Computed values

1. HfO₄Zr (space group Pc, No. 7), carbon atom occupying an oxygen lattice site adjacent to the oxygen vacancy, polar orthorhombic phase, Hf and Zr in alternate (001) planes, charge +1, spin 1/2, on the O site with 2 Hf and 2 Zr at a mean 2.19 Å and the O site with 2 Hf and 2 Zr at a mean 2.19 Å, about C1 symmetry, nucleus: Zr with 6 O at 2.06 to 2.28 Å and 1 C at 2.32 Å, 2.32 Å from the atom with the most spin: HSE06 (remark: this charge is never the stable one; the isotropic part is numerically unsure by about 3 MHz; the isotropic part lacks core polarization) ⁹¹Zr principal hyperfine coupling constant of smallest magnitude -38.1 MHz, intermediate-magnitude principal value of the ⁹¹Zr hyperfine tensor -39.2 MHz, ⁹¹Zr hyperfine interaction tensor eigenvalue of greatest magnitude -61.0 MHz
2. monoclinic O₂Zr (space group P2₁/c, No. 14), nitrogen atom occupying an oxygen lattice site adjacent to a hydrogen interstitial defect, charge -1, spin 1/2, on the O site with 3 Zr at a mean 2.09 Å, about C1 symmetry, nucleus: Zr with 6 O at 2.13 to 2.28 Å, 1 N at 2.17 Å and 1 H at 2.41 Å, with the most spin: HSE06 (remark: hardly checked against measurements for such a metal; this charge is never the stable one; much of the isotropic part may be the PAW potential's error; the isotropic part is numerically unsure by about 3 MHz; the orbital term is left out, and may be large; the isotropic part lacks core polarization) ⁹¹Zr principal hyperfine coupling constant of smallest magnitude 35.3 MHz, intermediate-magnitude principal value of the ⁹¹Zr hyperfine tensor 55.7 MHz, ⁹¹Zr hyperfine interaction tensor eigenvalue of greatest magnitude 69.0 MHz